Simulation summary

compound & space group & method & result \\
\hline
Mg$_{5}$Pd$_{4}$Au & P4/mmm & r²SCAN & average partial charge on magnesium by Bader partitioning 1.59 e; average partial charge on palladium by Bader partitioning -1.60 e; average partial charge on gold by Bader partitioning -1.53 e \\
C$_{13}$H$_{14}$AgBF$_{4}$N$_{2}$S$_{2}$ & P$\bar{1}$ & r2SCAN+rVV10 & number of electrons in occupied 4d states per Ag atom 9.8; silver 4d band centre (filled states only, valence band top at zero) -2.27 eV; number of electrons in occupied 2p states per B atom 0.8; boron 2p band centre (filled states only, valence band top at zero) -6.63 eV; number of electrons in occupied 2p states per C atom 2.8; carbon 2p band centre (filled states only, valence band top at zero) -5.25 eV \\
Au$_{3}$GaAl$_{2}$ & P2$_{1}$/m & r²SCAN & average volume per atom 17.2 Å³ per atom \\
Zr$_{2}$NiAs & P2$_{1}$/m & r²SCAN & G-modulus 82.0 GPa; Young's modulus (Y) 208 GPa; Poisson ratio 0.27; mass density 7.44 g/cm^3; incompressibility K 150 GPa; universal elastic anisotropy (A$_{U}$) 0.23 \\
Hf$_{2}$RhGa$_{2}$ & C2/m & r²SCAN & number of electrons in occupied 4p states per Ga atom 2.4; occupied Ga 4p band centre relative to E$_{F}$ -2.97 eV \\
K$_{4}$NaCuAs$_{2}$ & P6$_{3}$/mmc & r2SCAN+rVV10 & main component V$_{zz}$ of the EFG tensor at Na 0.54 ×10²¹ V/m²; (V$_{xx}$ − V$_{yy}$)/V$_{zz}$ at the Na site 0.00; unsigned quadrupole coupling constant (QCC) of Na 1.36 MHz; Na NQR frequency ν$_{NQR}$ (highest line) 0.678 MHz; main component V$_{zz}$ of the EFG tensor at Cu -8.16 ×10²¹ V/m²; (V$_{xx}$ − V$_{yy}$)/V$_{zz}$ at the Cu site 0.00 \\
Rb$_{4}$MnAs$_{2}$S$_{8}$ & P$\bar{1}$ & r2SCAN+rVV10 & ΔE$_{f}$ -0.93 eV per atom \\
Ca$_{2}$PdAg & P4/mmm & r²SCAN & average partial charge on calcium by Bader partitioning 1.34 e; average partial charge on palladium by Bader partitioning -1.51 e; average partial charge on silver by Bader partitioning -1.16 e \\
Rb$_{2}$AgHg & P2$_{1}$/m & r²SCAN & partial DOS of Ag 4d states at E$_{F}$ per eV and Ag atom 0.010; partial DOS of Hg 5d states at E$_{F}$ per eV and Hg atom 0.004 \\
SrNi$_{10}$P$_{6}$ & Cmce & r²SCAN & main component V$_{zz}$ of the EFG tensor at Sr 3.10 ×10²¹ V/m²; (V$_{xx}$ − V$_{yy}$)/V$_{zz}$ at the Sr site 0.79; unsigned quadrupole coupling constant (QCC) of Sr 22.9 MHz; Sr NQR frequency ν$_{NQR}$ (highest line) 3.61 MHz \\
Cs$_{3}$NaCr$_{2}$Cl$_{9}$ & P$\bar{3}$m1 & r2SCAN+U+rVV10 & calculated minimum vertical gap between the valence and conduction bands 0.26 eV \\
KCuPdO2 & Imma & r²SCAN & calculated E$_{g}$ 1.48 eV \\
CsAg$_{2}$I$_{2}$Cl & Cmcm & r2SCAN+rVV10 & number of electrons in occupied 5p states per Cs atom 6.0; cesium 5p band centre (filled states only, valence band top at zero) -7.45 eV; number of electrons in occupied 4d states per Ag atom 9.9; silver 4d band centre (filled states only, valence band top at zero) -2.58 eV; number of electrons in occupied 5p states per I atom 5.5; iodine 5p band centre (filled states only, valence band top at zero) -1.41 eV \\
Sr3LaMg4 & P4/mmm & r²SCAN & main component V$_{zz}$ of the EFG tensor at La 5.54 ×10²¹ V/m²; (V$_{xx}$ − V$_{yy}$)/V$_{zz}$ at the La site 0.00; unsigned quadrupole coupling constant (QCC) of La 27.6 MHz; La NQR frequency ν$_{NQR}$ (highest line) 5.92 MHz \\
Mn$_{5}$Pd$_{6}$Ga & Immm & r²SCAN & partial DOS of Mn 3d states at E$_{F}$ per eV and Mn atom 0.21; partial DOS of Pd 4d states at E$_{F}$ per eV and Pd atom 0.17; partial DOS of Ga 4s states at E$_{F}$ per eV and Ga atom 0.069; partial DOS of Ga 4p states at E$_{F}$ per eV and Ga atom 0.72 \\
YZn$_{5}$ & P6/mmm & r²SCAN & reflectance at a wavelength of 450 nm 52 %; reflectance at a wavelength of 550 nm 56 %; reflectance at a wavelength of 633 nm 63 %; reflectance at a wavelength of 650 nm 66 % \\